First-principles data

Calculations on AuSr2AsO6 [#12] with DFT (r2SCAN) yield an As-site bond length averaged over the 6 nearest neighbours of 1.861 angstrom. Calculations on Ag2AsF8 [C2/m] with rev-vdW-DF2 yield an As-site bond length averaged over the 6 nearest neighbours of 1.775 angstrom. Calculations on ordered Ta0.5Nb0.5As [#7] with DFT (r2SCAN) yield an As-site bond length averaged over the 6 nearest neighbours of 2.623 angstrom.